amorphous InGaZnO4 of low density (5.24 g/cm³), O atom (bonded to 3 In and 1 Zn; 3.90 Å from the defect) at an O vacancy (charge +2; the missing O was bonded to 2 In, 1 Ga and 1 Zn; nearest metals Zn at 1.9 Å, Ga at 2.0 Å, In at 2.3 Å, In at 3.1 Å and In at 3.6 Å) / HSE06 on r2SCAN geometries (remark: such values missed their lab check; a learned potential made the glass; includes a lasting rearrangement of the glass) / ¹⁷O quadrupolar coupling constant C_Q 2.49 MHz